Computed values

Formula; Symmetry; System; Theory; Remark; Result
Ga2S2Te; I4_1md; Ga_i^0 defect, 30-atom cell, μ_i = μ_i(pure element); DFT-PBEsol; -; defect formation enthalpy ΔH_f 1.77 eV
Ta2W2Se7Te; P1; -; optB88-vdW; -; density of states within about 0.4 eV of the Fermi energy 0.481 states/eV per atom
(11-20)-oriented MgPbSeTe surface; R3m; 6.4 Å thick film; HSE06@PBE; -; computed E_gap 1.27 eV
PbSrHf2O6; P4/mmm; -; DFT (r2SCAN); -; "a 4.112 angstrom; lattice constant c 8.226 angstrom; D_calc 8.930 g cm⁻³; mean NN distance 2.222 angstrom; average distance from Pb to its 12 nearest neighbors 2.928 angstrom"
InAlPSb; Pmm2; V_Al^0 defect, supercell size: 32 atoms; HSE06+D3(BJ); -; "net magnetic moment of the simulation cell (spin only) 1 Bohr magnetons; largest single-site spin moment (m_max) 0.155 Bohr magnetons"
ZrMoS4; P-6m2; S_Mo^0 defect, supercell size: 24 atoms; GFN1-xTB (tight binding); doubtful: it relaxed to a cell whose proportions differ from the given one's by over 8%; density of states within about 0.4 eV of the Fermi energy 0.338 states/eV per atom
VO2(B); C2/m; (001) surface, 18.5 Å film; MACE-MPA-0 (machine-learned potential); -; specific surface energy 0.54 J/m^2
InGaAlP3; Cm; (010) surface, 7.9 Å film; DFT-PBEsol; -; ionization potential 5.47 eV